With DFT (r2SCAN), we obtain for S trapped at a vacancy of Ni in orthorhombic Ni2Si (Pnma) (the lowest of the inequivalent Ni sites, S next to 8 Ni, one Si atom moved from its own site to a site of Ni) (remark: not checked against measurements; the small cell strains the interstitial, raising its energy; includes the vacancy's move to another kind of site) a binding energy of interstitial S to the vacancy (positive if they attract, without zero-point energy) of 2.40 eV and a binding energy of interstitial S to the vacancy (positive if they attract, with zero-point energy) of 2.41 eV.